Simulation summary

[DFT-LDA] TaS2, freestanding sheet, untwisted bilayer, S over a subsurface S site of the other layer: E_vac − EF = 5.19 eV
[MS2] HfSTe, freestanding sheet, double layer, interlayer rotation 180°, Te–Te eclipsed across the interface (remark: doubtful): E_vac − EF = 4.85 eV
[DFT-LDA] NbS2, freestanding sheet, untwisted bilayer, S over a subsurface S site of the other layer: E_vac − EF = 5.65 eV
[r²SCAN+rVV10] FeBr2, freestanding sheet, untwisted bilayer, Br over a subsurface Br site of the other layer: E_vac − EF = 5.26 eV
[rev-vdW-DF2] C, freestanding sheet, parallel bilayer, C-on-C stacking (remark: doubtful): E_vac − EF = 4.43 eV